First-principles data

With one-shot HSE06 on r²SCAN+rVV10 orbitals and geometries, we obtain for a polar o-phase (Pca21) Hf0.5Zr0.5O2 (100) film with 6 layers of metal ions and vacuum on both sides (polarization along c, layer-ordered Hf/Zr, 1×2 surface cell, clean faces, 1 Be on Hf sites and 1 O vacancy per 51 Å², dopants in the surface cation layer on the side whose vacuum level was lower in the undoped film) (remark: the same calculation in r2SCAN+rVV10 missed its lab check; the doped film is only metastable with the dopants in the middle; includes a rearrangement of a face with the dopants in the middle) a Be segregation energy relative to the film centre, negative when favourable of -2.895 eV per Be.